Computed values

1. monoclinic zirconium(IV) oxide, C incorporated on the O sublattice paired with Sc incorporated on the Zr sublattice, charge +1, spin 1, on the O site with 3 Zr at a mean 2.09 Å, about C1 symmetry, nucleus: Zr with 6 O at 2.04 to 2.33 Å and 1 C at 2.46 Å, 2.46 Å from the atom with the most spin: r2SCAN on HSE06 geometries (remark: the isotropic part is numerically unsure by about 3 MHz; the isotropic part lacks core polarization; in a test radical the isotropic part was over 25% off the all-electron value) isotropic component of the ⁹¹Zr hyperfine tensor -24.7 MHz